brownmillerite-type FeMnCa2O5 | r2SCAN+U | vibrational Helmholtz free energy at 50 K: 62 meV atom⁻¹ | vibrational Helmholtz free energy at 100 K: 60 meV atom⁻¹ | vibrational Helmholtz free energy at 200 K: 51 meV atom⁻¹ | vibrational Helmholtz free energy at 298 K: 35 meV atom⁻¹ | vibrational Helmholtz free energy at 600 K: -54 meV atom⁻¹ | vibrational Helmholtz free energy at 1000 K: -227 meV atom⁻¹
Ni12SrB6 (space group R-3m) | r²SCAN | vibrational Helmholtz free energy at 50 K: 56 meV atom⁻¹ | vibrational Helmholtz free energy at 100 K: 55 meV atom⁻¹ | vibrational Helmholtz free energy at 200 K: 45 meV atom⁻¹ | vibrational Helmholtz free energy at 298 K: 27 meV atom⁻¹ | vibrational Helmholtz free energy at 600 K: -67 meV atom⁻¹ | vibrational Helmholtz free energy at 1000 K: -248 meV atom⁻¹